DFT results

LDA predicts that Mg2HgZnS4 [R3m] (R3m order with 10% unlike pairs) (remark: doubtful: it includes the strain energy of another functional's geometry) has an energy of formation of -1.05 eV/atom.
r2SCAN predicts that KAgPtF6 [P312] (-1% biaxial strain in the (0001) plane) has a lattice constant a of 5.950 Å, a lattice constant c of 5.126 Å, a density of 4.819 g/cm³, a mean distance to the nearest neighbour of 2.085 Å, a shortest distance from K to its first shell of neighbours of 2.647 Å and a longest distance from K to its first shell of neighbours of 2.647 Å.
AM05 gives CaRuCuSi$_{2}$ [#5] (remark: doubtful: it includes the strain energy of another functional's geometry) an energy relative to the I-4m2 order of -29.73 meV/atom.
HSE06 gives ZrFeCo$_{4}$ [#216] ((001) in-plane biaxial strain of -1.2%) a calculated band gap of 0.00 eV.
LDA predicts that MgCd$_{5}$Se$_{6}$ [#21] has a hole mass (harmonic mean over directions) of 0.188 m_e.
PBEsol predicts that Ta$_{2}$MnPd$_{9}$ [#139] (I4/mmm ordering, 67% unlike pairs) (remark: not the ground state) has a density of 12.87 g/cm³, a mean distance to the nearest neighbour of 2.736 Å, a lattice constant a of 5.511 Å and a lattice constant c of 23.36 Å.
rev-vdW-DF2 gives WV$_{3}$S$_{4}$Te$_{4}$ [#187] a net moment of 0.20 μB/atom.
r2SCAN+rVV10 gives C$_{12}$H$_{8}$N$_{4}$O$_{2}$ [#12] a calculated smallest direct gap of 1.530 eV.
HSE06 gives LaLuAl$_{2}$O$_{6}$ [#123] a volume of 10.3 Å³/atom.
PBEsol+SOC gives WMnMg2O6 [P21/c, #14] (spins alternating (001) planes) a largest spin moment on one atom of 4.271 μB and a largest orbital moment on one atom, in size of 0.017 μB.
Stillinger-Weber (force field) predicts that Cd$_{7}$S$_{2}$Se$_{2}$Te$_{3}$ [#160] has a lowest optical phonon at the zone centre (negative if imaginary) of 26.20 cm⁻¹.
PBEsol gives Nb$_{4}$Ni$_{3}$Ir$_{5}$ [#6] a volume of 14.4 Å³/atom.
HSE03 gives gamma-Cu$_{3}$Sn (at 16 GPa) a density of states within about 0.2 eV of the Fermi level of 0.161 states/eV per atom and a mean Fermi velocity of 15.46 10⁵ m/s.
HSE06 gives In4AlP2Sb3 [C2] (+3.6% shear strain between [001] and [010]) a calculated band gap of 0.89 eV.
GLLB-SC gives MgSnH$_{6}$ [#148] a mean electron mass of 0.34 m_e.
GFN1-xTB (tight binding) gives InB$_{3}$N$_{3}$P [#38] a density of states within about 0.2 eV of the Fermi level of 0.334 states/eV per atom.
HSE06 predicts that Ta5Mn4Co [P4/mmm] has a density of states within about 0.2 eV of the Fermi level of 0.210 states/eV per atom, a spin polarisation near the Fermi level of 22.60 % and a largest spin moment on one atom of 1.874 μB.
SevenNet-0 (machine-learned potential) gives AgCuHgSnTe$_{4}$ [#82] (-3% uniaxial deformation along [100]) a volume of 32.9 Å³/atom.
PBEsol gives Sn2Si4C3Ge3 [Pmm2] an energy of formation of 0.36 eV/atom.
MACE-MPA-0 (machine-learned potential) predicts that TiNbSi$_{4}$ [#12] ((001) in-plane biaxial strain of +1.5%) has an energy relative to the unstrained cell of 4.931 meV/atom and a mean in-plane stress, positive in tension of 3.560 GPa.
r2SCAN gives Mg$_{4}$ScSe$_{5}$ [#139] a volume of 20.5 Å³/atom.
rSCAN predicts that zinc-blende cobalt mononitride has a density of states within about 0.2 eV of the Fermi level of 0.724 states/eV per atom and a mean Fermi velocity of 4.957 10⁵ m/s.
HSE06 gives Ta2Pd2AlIn [P-4m2] a calculated band gap of 0.59 eV.
HSE06 predicts that indium pyrosilicate (In$_{2}$Si$_{2}$O$_{7}$) [#227] (at 5 GPa) has a calculated band gap of 3.95 eV.
r2SCAN+D3(BJ) predicts that C$_{6}$H$_{10}$INPbS$_{2}$ [#2] has a calculated smallest direct gap of 3.231 eV.
PBEsol gives CaRuN$_{3}$ [#63] a density of states within about 0.2 eV of the Fermi level of 0.444 states/eV per atom.
PBEsol gives Cu3Ag3In2 [R-3m] (+3% biaxial strain in the (10-10) plane, other dimensions held) (remark: doubtful) an energy relative to the unstrained cell of 19.37 meV/atom.
PBEsol predicts that Fe7Ni [Cmmm] has a lattice constant a of 2.805 Å, a lattice constant b of 3.928 Å, a lattice constant c of 15.72 Å, a density of 8.620 g/cm³, a mean distance to the nearest neighbour of 2.410 Å and a shortest distance from Ni to its first shell of neighbours of 2.408 Å.
SevenNet-0 (machine-learned potential) gives CsDyO$_{2}$ [#166] an elastic constant C44 of 20.78 GPa, a Poisson's ratio (Hill average) of 0.293, a longitudinal speed of sound in a polycrystal of 4.204 km/s, a transverse speed of sound in a polycrystal of 2.275 km/s and an elastic Debye temperature of 284.1 K.
WC gives Nb$_{3}$WC$_{2}$N$_{2}$ [#156] a density of states within about 0.2 eV of the Fermi level of 0.257 states/eV per atom.
PET-OMat-S (machine-learned potential) gives TiFe$_{4}$Zn [#216] a shear modulus (Hill average) of 90.57 GPa, a Young's modulus (Hill average) of 224.9 GPa, an elastic constant C11 of 243.9 GPa, an elastic constant C12 of 95.67 GPa, an elastic constant C44 of 103.6 GPa and a Poisson's ratio (Hill average) of 0.242.
r2SCAN predicts that Ni$_{3}$Si$_{4}$ [#12] (+2.4% biaxial strain in (010), no Poisson relaxation) has a density of states within about 0.2 eV of the Fermi level of 0.323 states/eV per atom, an energy relative to the unstrained cell of 16.82 meV/atom and a mean in-plane stress, positive in tension of 8.571 GPa.